Computed values

Compound, Space group, System, Functional, Remark, Surface energy per unit area [J m-2]
Sr2Pt3Zn6, P-62m, "(10-10) surface, 20.0 Å film", r2SCAN, -, 0.9
rock-salt ThC, Fm-3m, "(001) surface, 5.3 Å film", rMS-RPBEl, doubtful: it includes the strain energy of another functional's geometry, 0.7
rhombohedral Ni2Se3, R-3c, "(10-11)-oriented surface, 10.0 Å thick film", HISS, doubtful: it includes the strain energy of another functional's geometry, 0.5
monoclinic Y4CuIn, P2_1/m, "(010)-oriented surface, 10.4 Å thick film", PET-MAD-S 1.6 (machine-learned potential), -, 1.2
trigonal CoAuCuSn3, P-3m1, "(10-10)-oriented surface, 10.6 Å thick film", PET-OMat-S (machine-learned potential), -, 0.7
trigonal La3BiSe2, P-3m1, "(10-10)-oriented surface, 7.6 Å thick film", HSE06, doubtful: it includes the strain energy of another functional's geometry, 0.9
CaPtP, P-6m2, "(11-20) surface, 4.0 Å film", r²SCAN+D3(BJ)+SOC, doubtful: it includes the strain energy of another functional's geometry, 1.4
monoclinic Au5Zn2, C2/c, "(001)-oriented surface, 11.0 Å thick film", PET-OMAD-S (machine-learned potential), -, 1.1